Cs3Ce3ThTe8 in R-3m; r2SCAN+rVV10; main component V_zz of the EFG tensor at Cs: -7.91 ×10²¹ V/m²; η of the EFG at Cs: 0.46; unsigned quadrupole coupling constant (QCC) of Cs: 0.656 MHz; maximum cesium nuclear quadrupole resonance (NQR) frequency: 0.138 MHz; main component V_zz of the EFG tensor at Th: 4.96 ×10²¹ V/m²; η of the EFG at Th: 0.00
Ni5CaSi2 in Immm; r²SCAN; main component V_zz of the EFG tensor at Ca: -1.28 ×10²¹ V/m²; η of the EFG at Ca: 0.23; unsigned quadrupole coupling constant (QCC) of Ca: 1.26 MHz; maximum calcium nuclear quadrupole resonance (NQR) frequency: 0.268 MHz; main component V_zz of the EFG tensor at Si: 2.07 ×10²¹ V/m²; η of the EFG at Si: 0.00
GaLiFr2F6 in P-3m1; r²SCAN; main component V_zz of the EFG tensor at Fr: 9.99 ×10²¹ V/m²; η of the EFG at Fr: 0.00; main component V_zz of the EFG tensor at Li: 0.105 ×10²¹ V/m²; η of the EFG at Li: 0.00; unsigned quadrupole coupling constant (QCC) of Li: 0.102 MHz; maximum lithium nuclear quadrupole resonance (NQR) frequency: 0.051 MHz
CrW4V4 in I4/mmm; r²SCAN; main component V_zz of the EFG tensor at V: -0.32 ×10²¹ V/m²; η of the EFG at V: 0.17; unsigned quadrupole coupling constant (QCC) of V: 0.398 MHz; maximum vanadium nuclear quadrupole resonance (NQR) frequency: 0.085 MHz; main component V_zz of the EFG tensor at W: -5.15 ×10²¹ V/m²; η of the EFG at W: 0.92
PtY6Te2 in P-62m; r2SCAN+rVV10; main component V_zz of the EFG tensor at Te: -9.29 ×10²¹ V/m²; η of the EFG at Te: 0.00
Sr3Ag4Ga2 in C2/m; r²SCAN; main component V_zz of the EFG tensor at Ga: 6.57 ×10²¹ V/m²; η of the EFG at Ga: 0.36; unsigned quadrupole coupling constant (QCC) of Ga: 27.2 MHz; maximum gallium nuclear quadrupole resonance (NQR) frequency: 13.9 MHz
Pd4SrSi in Pmma; r²SCAN; main component V_zz of the EFG tensor at Sr: -3.54 ×10²¹ V/m²; η of the EFG at Sr: 0.29; unsigned quadrupole coupling constant (QCC) of Sr: 26.1 MHz; maximum strontium nuclear quadrupole resonance (NQR) frequency: 4.32 MHz; main component V_zz of the EFG tensor at Si: -1.68 ×10²¹ V/m²; η of the EFG at Si: 0.15
C19H15BrO3 in P-1; r2SCAN+rVV10; main component V_zz of the EFG tensor at Br: 75.0 ×10²¹ V/m²; η of the EFG at Br: 0.10; unsigned quadrupole coupling constant (QCC) of Br: 560 MHz; maximum bromine nuclear quadrupole resonance (NQR) frequency: 280 MHz
HfRu4Al3 in Pmmm; r²SCAN; main component V_zz of the EFG tensor at Hf: -6.05 ×10²¹ V/m²; η of the EFG at Hf: 0.88; unsigned quadrupole coupling constant (QCC) of Hf: 493 MHz; maximum hafnium nuclear quadrupole resonance (NQR) frequency: 96.9 MHz
Ga4InAg3Sr2 in P-4m2; r²SCAN; main component V_zz of the EFG tensor at Sr: 2.49 ×10²¹ V/m²; η of the EFG at Sr: 0.36; unsigned quadrupole coupling constant (QCC) of Sr: 18.3 MHz; maximum strontium nuclear quadrupole resonance (NQR) frequency: 3.02 MHz; main component V_zz of the EFG tensor at In: -4.93 ×10²¹ V/m²; η of the EFG at In: 0.00
chalcopyrite GaSb0.5As0.5; r2SCAN+rVV10; main component V_zz of the EFG tensor at Ga: -0.44 ×10²¹ V/m²; η of the EFG at Ga: 0.19; unsigned quadrupole coupling constant (QCC) of Ga: 1.81 MHz; maximum gallium nuclear quadrupole resonance (NQR) frequency: 0.912 MHz; main component V_zz of the EFG tensor at Sb: -0.80 ×10²¹ V/m²; η of the EFG at Sb: 0.00
CoAgCa2N2 in Pmmm; r²SCAN; main component V_zz of the EFG tensor at Ag: -24.0 ×10²¹ V/m²; η of the EFG at Ag: 0.34; main component V_zz of the EFG tensor at Ca: 2.05 ×10²¹ V/m²; η of the EFG at Ca: 0.46; unsigned quadrupole coupling constant (QCC) of Ca: 2.02 MHz; maximum calcium nuclear quadrupole resonance (NQR) frequency: 0.424 MHz
Al9FeMg in P63/mmc; r²SCAN; main component V_zz of the EFG tensor at Mg: -0.19 ×10²¹ V/m²; η of the EFG at Mg: 0.00; unsigned quadrupole coupling constant (QCC) of Mg: 0.896 MHz; maximum magnesium nuclear quadrupole resonance (NQR) frequency: 0.269 MHz; main component V_zz of the EFG tensor at Fe: -1.66 ×10²¹ V/m²; η of the EFG at Fe: 0.00
CH14CoN11O7 in I41md; r2SCAN+rVV10; main component V_zz of the EFG tensor at Co: -1.02 ×10²¹ V/m²; η of the EFG at Co: 0.13; unsigned quadrupole coupling constant (QCC) of Co: 10.4 MHz; maximum cobalt nuclear quadrupole resonance (NQR) frequency: 2.22 MHz; main component V_zz of the EFG tensor at C: 1.48 ×10²¹ V/m²; η of the EFG at C: 0.08
NaBr2Cl6 in C2/c; r2SCAN+rVV10; main component V_zz of the EFG tensor at Na: -0.41 ×10²¹ V/m²; η of the EFG at Na: 0.62; unsigned quadrupole coupling constant (QCC) of Na: 1.02 MHz; maximum sodium nuclear quadrupole resonance (NQR) frequency: 0.542 MHz; main component V_zz of the EFG tensor at Br: 111 ×10²¹ V/m²; η of the EFG at Br: 0.37
PbNaCsCl6 in P312; r2SCAN+rVV10; main component V_zz of the EFG tensor at Cs: -5.06 ×10²¹ V/m²; η of the EFG at Cs: 0.00; unsigned quadrupole coupling constant (QCC) of Cs: 0.419 MHz; maximum cesium nuclear quadrupole resonance (NQR) frequency: 0.090 MHz; main component V_zz of the EFG tensor at Na: 0.23 ×10²¹ V/m²; η of the EFG at Na: 0.00
Sc4CuAg in F-43m; r²SCAN; main component V_zz of the EFG tensor at Cu: 7.57 ×10²¹ V/m²; η of the EFG at Cu: 0.00; unsigned quadrupole coupling constant (QCC) of Cu: 40.3 MHz; maximum copper nuclear quadrupole resonance (NQR) frequency: 20.1 MHz; main component V_zz of the EFG tensor at Ag: 0.43 ×10²¹ V/m²; η of the EFG at Ag: 0.00
AlInAuCa in C2/m; r²SCAN; main component V_zz of the EFG tensor at Ca: 2.27 ×10²¹ V/m²; η of the EFG at Ca: 0.83; unsigned quadrupole coupling constant (QCC) of Ca: 2.23 MHz; maximum calcium nuclear quadrupole resonance (NQR) frequency: 0.444 MHz; main component V_zz of the EFG tensor at In: -6.20 ×10²¹ V/m²; η of the EFG at In: 0.76
SnGaSr2As in P21/m; r2SCAN+rVV10; main component V_zz of the EFG tensor at Ga: 12.5 ×10²¹ V/m²; η of the EFG at Ga: 0.27; unsigned quadrupole coupling constant (QCC) of Ga: 51.6 MHz; maximum gallium nuclear quadrupole resonance (NQR) frequency: 26.1 MHz; main component V_zz of the EFG tensor at Sn: -6.73 ×10²¹ V/m²; η of the EFG at Sn: 0.91
Al9Ni3Dy in R32; r²SCAN; main component V_zz of the EFG tensor at Ni: 0.77 ×10²¹ V/m²; η of the EFG at Ni: 0.35; unsigned quadrupole coupling constant (QCC) of Ni: 3.01 MHz; maximum nickel nuclear quadrupole resonance (NQR) frequency: 1.54 MHz
CoSCl in Pmmn; r2SCAN+rVV10; main component V_zz of the EFG tensor at Co: -2.97 ×10²¹ V/m²; η of the EFG at Co: 0.58; unsigned quadrupole coupling constant (QCC) of Co: 30.2 MHz; maximum cobalt nuclear quadrupole resonance (NQR) frequency: 6.24 MHz; main component V_zz of the EFG tensor at S: -3.72 ×10²¹ V/m²; η of the EFG at S: 0.23
Na2CeCO7P in P21/m; r2SCAN+U; main component V_zz of the EFG tensor at Na: -1.09 ×10²¹ V/m²; η of the EFG at Na: 0.16; unsigned quadrupole coupling constant (QCC) of Na: 2.75 MHz; maximum sodium nuclear quadrupole resonance (NQR) frequency: 1.38 MHz; main component V_zz of the EFG tensor at C: 3.21 ×10²¹ V/m²; η of the EFG at C: 0.28
YPoBr in Pmmn; r2SCAN+rVV10; main component V_zz of the EFG tensor at Y: 3.10 ×10²¹ V/m²; η of the EFG at Y: 0.44; main component V_zz of the EFG tensor at Po: 8.28 ×10²¹ V/m²; η of the EFG at Po: 0.46; main component V_zz of the EFG tensor at Br: -10.3 ×10²¹ V/m²; η of the EFG at Br: 0.43
C16H24Cl6N2Pt in P-1; r2SCAN+rVV10; main component V_zz of the EFG tensor at N: -2.81 ×10²¹ V/m²; η of the EFG at N: 0.68; unsigned quadrupole coupling constant (QCC) of N: 1.39 MHz; maximum nitrogen nuclear quadrupole resonance (NQR) frequency: 1.28 MHz
Hf6MnGa2 in P-62m; r²SCAN; main component V_zz of the EFG tensor at Mn: 7.31 ×10²¹ V/m²; η of the EFG at Mn: 0.01; unsigned quadrupole coupling constant (QCC) of Mn: 58.3 MHz; maximum manganese nuclear quadrupole resonance (NQR) frequency: 17.5 MHz; main component V_zz of the EFG tensor at Ga: 8.82 ×10²¹ V/m²; η of the EFG at Ga: 0.01
In2ZnSe2S2 in C2; r2SCAN+rVV10; main component V_zz of the EFG tensor at Zn: 1.08 ×10²¹ V/m²; η of the EFG at Zn: 0.53; unsigned quadrupole coupling constant (QCC) of Zn: 3.19 MHz; maximum zinc nuclear quadrupole resonance (NQR) frequency: 0.914 MHz; main component V_zz of the EFG tensor at Se: -17.3 ×10²¹ V/m²; η of the EFG at Se: 0.40
CdEuB5O10 in P21/c; r²SCAN; main component V_zz of the EFG tensor at Cd: 6.95 ×10²¹ V/m²; η of the EFG at Cd: 0.71
YAgRbCl5 in C2/c; r2SCAN+rVV10; main component V_zz of the EFG tensor at Rb: -3.65 ×10²¹ V/m²; η of the EFG at Rb: 0.76; unsigned quadrupole coupling constant (QCC) of Rb: 11.8 MHz; maximum rubidium nuclear quadrupole resonance (NQR) frequency: 6.44 MHz; main component V_zz of the EFG tensor at Ag: 4.74 ×10²¹ V/m²; η of the EFG at Ag: 0.76
InAsO3 in R3m; r²SCAN; main component V_zz of the EFG tensor at In: 6.89 ×10²¹ V/m²; η of the EFG at In: 0.00; unsigned quadrupole coupling constant (QCC) of In: 129 MHz; maximum indium nuclear quadrupole resonance (NQR) frequency: 21.4 MHz; main component V_zz of the EFG tensor at As: -28.1 ×10²¹ V/m²; η of the EFG at As: 0.00
InPt2Zr2 in P42/mnm; r²SCAN; main component V_zz of the EFG tensor at In: 8.30 ×10²¹ V/m²; η of the EFG at In: 0.00; unsigned quadrupole coupling constant (QCC) of In: 155 MHz; maximum indium nuclear quadrupole resonance (NQR) frequency: 25.8 MHz
YAu2Zn in Pnma; r²SCAN; main component V_zz of the EFG tensor at Y: 5.42 ×10²¹ V/m²; η of the EFG at Y: 0.34; main component V_zz of the EFG tensor at Zn: -3.22 ×10²¹ V/m²; η of the EFG at Zn: 0.49; unsigned quadrupole coupling constant (QCC) of Zn: 9.49 MHz; maximum zinc nuclear quadrupole resonance (NQR) frequency: 2.73 MHz
BiInS2 in R-3m; r2SCAN+rVV10; main component V_zz of the EFG tensor at Bi: 67.6 ×10²¹ V/m²; η of the EFG at Bi: 0.00; unsigned quadrupole coupling constant (QCC) of Bi: 690 MHz; maximum bismuth nuclear quadrupole resonance (NQR) frequency: 115 MHz; main component V_zz of the EFG tensor at In: -0.21 ×10²¹ V/m²; η of the EFG at In: 0.00